Calculations on dissociative electron attachment to gas-phase AlH$_2$(CF$_3$) yielding AlH(CF$_3$)⁻ + H with PBE0-D3(BJ)//ωB97X-D3(BJ) (remark: not checked against measurements) yield a thermochemical threshold energy at 0 K of 1.64 eV. Calculations on the gas-phase dissociative ionization e⁻ + BMe3(PH3) → BMe2(PH3) + CH3⁺ + 2 e⁻ with ωB97M-V//ωB97X-D3(BJ) (remark: not checked against measurements) yield a thermochemical threshold energy at 0 K of 13.34 eV.